Computed values

sodium dititanate (space group #12) by WC (remark: doubtful: it includes the strain energy of another functional's geometry) => formation energy -2.68 eV per atom [experiment: Na2Ti2O5 (orthorhombic): formation enthalpy -2539.7 kJ/mol (298.15 K)]
Cd₃HgSeS₂Te (space group #8) by PET-MAD-S 1.6 (machine-learned potential) => formation energy -0.61 eV per atom
GaAlTeS₂ (space group #36) by rSCAN (remark: doubtful: it includes the strain energy of another functional's geometry) => formation energy -0.78 eV per atom
Zr₂AgCu (space group #99) by HSE06 (remark: doubtful: it includes the strain energy of another functional's geometry) => formation energy -0.12 eV per atom